Simulation summary

| Crystal | Case | Functional | Remark | Conduction-electron optical mass m_opt [m_0] | Drude plasma frequency [eV] |
|---|---|---|---|---|---|
| GaAs (F-43m) with 6.25% of the As atoms replaced by S (1.4×10²¹ cm⁻³) | non-SOC calculation, ordered array of neutral impurities, host at its undoped r2SCAN lattice constants | HSE06 on r2SCAN geometries | this method missed its lab check; the sampled k-points may miss some valleys | 0.246 | 2.78 |